DFT results

Q: What does HSE06 ΔSCF on r²SCAN geometries give for a Ga atom (neighbours O at 1.86, 1.90 and 1.90 Å; H at 1.54 Å; nearest metal Ga at 3.16 Å; 1.54 Å from the defect) at an O vacancy holding one H (charge -1; as H on metal; the missing O was bonded to 1 In and 2 Ga; nearest metals Ga at 1.5 Å, Zn at 1.6 Å, Zn at 2.3 Å, Ga at 2.5 Å and Ga at 3.0 Å) in InGaZnO4 (amorphous) (remark: not checked against measurements; a learned potential made the glass; metals trap two of the electrons, and in HSE06 such forms are almost never as stable as charge +1; without the cell's charged background, about 0.2 eV higher per unit of positive charge)?
A: The gallium 2p core-level binding energy minus its mean value in the film without defects is 0.14 eV.